First-principles data

At the MS2 level, CdSr₂H₆ (I4/mmm, tetragonal) (constrained to the Ba₂CdH₆ lattice) shows a computed smallest direct gap of 3.035 eV.
At the DFT-LDA level, CsCl-type AlIr (biaxially strained by +0.75% in the (111) plane) shows an energy relative to the unstrained cell of 2.167 meV/atom and a mean in-plane stress, positive in tension of 3.564 GPa.
At the GGA-PBEsol level, SnAgSb (P3m1, trigonal) (biaxially strained by -0.5% in the (0001) plane) shows a volume of 24.4 Å³/atom.
At the rev-vdW-DF2 level, SnTi₂Se₆ (P-31m, trigonal) (constrained to the Hf₂SnSe₆ lattice) shows a bulk modulus of 16 GPa.